formula; space group; system; method; remark; result
Z-phase NbCrN; -; Sb replacing Nb, 1 in every 8 substituted; r2SCAN; -; substitution energy 5.81 eV
TlNi3O6(010) slab; No. 12; d_slab = 16.9 Å; PBEsol; doubtful; work function φ 5.48 eV
ordered Hg0.25Zn0.75S0.75Se0.25; No. 156; -; HSE06; -; "calculated widest gap in the density of states around E_F 1.436 eV; calculated energy separation between the highest filled and lowest empty states 1.436 eV"
Fe10CoNi; P-1; -; SevenNet-0 (machine-learned potential); -; "Hill-averaged shear modulus G_H 47.87 GPa; Hill Young's modulus E_H 128.1 GPa; maximum zone-centre vibrational frequency of the computational cell 278.4 cm-1; enthalpy of mixing ΔH_mix from the C2/m end members Fe5Co and Fe5Ni -0.834 meV atom⁻¹; ν_H 0.338; longitudinal wave speed c_L in a polycrystal 4.925 km/s"
CdGaSbSe(11-20) slab; No. 160; d_slab = 6.5 Å; HISS+SOC; -; calculated lowest direct bandgap 1.788 eV
IrNi(001) slab; No. 141; d_slab = 11.2 Å; MS-B86bl; -; work function φ 5.31 eV
K2Mo3As3; No. 187; neutral H interstitial, supercell size: 32 atoms, reference: pure elements; r²SCAN+SOC; -; formation enthalpy -0.59 eV
Zn4Al; No. 12; -; PBEsol; -; bulk elastic modulus 86 GPa
ordered AlP0.25As0.75; No. 121; Ge replacing P, 1 in every 5 substituted; PBEsol+D3(BJ); doubtful: it includes the strain energy of another functional's geometry; substitution energy 2.20 eV
Y2GeCl2; No. 164; nanosheet, 1L; MACE-MPA-0 (machine-learned potential); doubtful: it includes the strain energy of another functional's geometry; formation energy per atom -1.74 eV atom⁻¹
Pd3Sb2; Ibam; (010) surface, 5.4 Å film; r2SCAN; -; surface energy σ 0.63 J m⁻²
Cs2MnF5; No. 123; Mg replacing Mn, 1 in every 4 substituted; HSE06; not the ground state; "calculated widest gap in the density of states around E_F 3.433 eV; calculated energy separation between the highest filled and lowest empty states 3.433 eV; total spin moment per cell 11 μB; maximum spin magnetic moment on a single atom 3.443 μB"
La2AlSi(010) slab; No. 38; d_slab = 6.7 Å; r2SCAN; -; "⟨d_NN⟩ 2.837 angstrom; vertical distance between the film's topmost and bottommost nuclei 4.539 angstrom; separation of the closest pair of atoms 2.506 angstrom"
Sb4Te3; No. 166; P replacing Sb (site 2 of 4), 1 in every 32 substituted; HISS; -; calculated energy separation between the highest filled and lowest empty states 0.079 eV
CsRbPdH2; No. 63; -; r2SCAN; -; bulk elastic modulus 15 GPa
RhCo2NiAl4; R-3m; -; HSE06; -; "DOS near E_F (about ±0.4 eV) 0.212 states/eV per atom; spin polarization near E_F 0.01 %; maximum spin magnetic moment on a single atom 1.424 μB"
ordered Cd0.75Hg0.25S; No. 221; -; mTASK; -; DOS near E_F (about ±0.4 eV) 0.103 states/eV per atom
CaNi2In2(110) slab; No. 12; d_slab = 11.1 Å; MACE-MPA-0 (machine-learned potential); -; surface energy σ 0.86 J m⁻²
germanium diselenide; No. 43; Rh replacing Ge (site 2 of 2), 1 in every 12 substituted; LDA; -; "total spin moment per cell 0.999 μB; maximum spin magnetic moment on a single atom 0.365 μB"
Sc4CP2; No. 55; -; PBEsol; -; volume 17.4 A^3/atom
SrLa5Ag6(010) slab; No. 65; d_slab = 8.0 Å; HSE06; -; calculated band gap 0.00 eV
VPd3; Pm-3m; Al substituting for Pd, 1 in 24; MACE-MPA-0 (machine-learned potential); -; substitution energy -0.81 eV
MgPd3P; No. 11; -; HSE06; -; DOS near E_F (about ±0.2 eV) 0.312 states/eV per atom
MoSSe; Pnnm; sheet, 3 layers; rVV10; -; orientationally averaged effective hole mass (harmonic average) 0.927 m_0